crystal, system, functional, remark, result
"freestanding Hf0.5Zr0.5O2 membrane with (010) faces and 6 cation layers, derived from the polar oIII polymorph (Pca2_1)", "polarization along c, alternating Hf and Zr planes, 1 O replaced by NH per 27 Å² cell on each surface", r²SCAN+rVV10, not checked against measurements; sensitive to the arrangement of H; the k-mesh can miss a band edge, ionisation energy on the higher-vacuum-level side 5.78 eV; ionization energy of the surface with the lower vacuum level 5.74 eV; depth of the conduction band minimum below the higher of the two surface vacuum levels 2.74 eV; χ (surface with lower E_vac) 2.71 eV; calculated E_g (counting any surface states) 3.0 eV
antipolar Pbca HfO2 (100) slab in vacuum (4 cation layers), "indices in the a, b, c = 10.0, 5.2, 5.0 Å setting, adsorbate-free", HSE06 on r²SCAN+rVV10 geometries, this method missed its lab check; it may have no barrier to the lower form; only metastable; the k-mesh can miss a band edge, depth of the bulk valence band maximum below the average of the two surface vacuum levels 8.73 eV
"freestanding ZrO2 membrane with (010) faces and 6 cation layers, derived from the polar oIII polymorph (Pca2_1)", "polar axis: c, surface substitution: O by NH, 1 per face, cell area: 27 Å²", r²SCAN+rVV10, not checked against measurements; sensitive to the arrangement of H; the k-mesh can miss a band edge, mean ionization potential (IP) of the top and bottom surfaces 5.73 eV; average electron affinity (EA) of the top and bottom surfaces 2.83 eV; calculated E_g (counting any surface states) 2.9 eV